Simulation summary

| crystal | symmetry | method | ΔE_f [eV atom⁻¹] | measured |
|---|---|---|---|---|
| K3BeZn2Sb3 | P-62m | r2SCAN meta-GGA | -0.5 | - |
| LaPdSn | P63/mmc | r2SCAN meta-GGA | -0.9 | - |
| SnWO4 | P2/c | HSE06 hybrid DFT | -1.8 | SnWO4 (phase not stated): formation enthalpy -1163 kJ/mol (298 K) |
| KWO3(OH)·H2O | P21 | r²SCAN+rVV10 | -1.8 | - |
| Sr5Hg7Ti12O36 | Imm2 | r2SCAN meta-GGA | -2.7 | - |
| Y2RhAu | Fm-3m | DFT (PBE) | -0.8 | - |
| Nb2BP2O10(PO4) | P1 | r2SCAN meta-GGA | -2.5 | - |
| MgZnSi | F-43m | r2SCAN meta-GGA | 0.0 | - |